Compound; System; Functional; Remark; Net Rh growth per cycle (100 °C) [atoms/nm²]
Rh growth on Rh(111) by thermal ALD with alternating Rh(cod)(acac) and H2 exposures; doses: 10 Pa for 2 s then 100 Pa for 10 s, with 5 s purges, acac: acetylacetonate, cod: 1,5-cyclooctadiene; a mean-field microkinetic model on optB88-vdW//rev-vdW-DF2 (worse than guessing on published processes); "this model missed its lab check; the model has no sink for the precursor's carbon, so any that stays limits growth; no growth of Rh; that may be false, as this functional puts deposition too far uphill; not yet steady"; 0.0078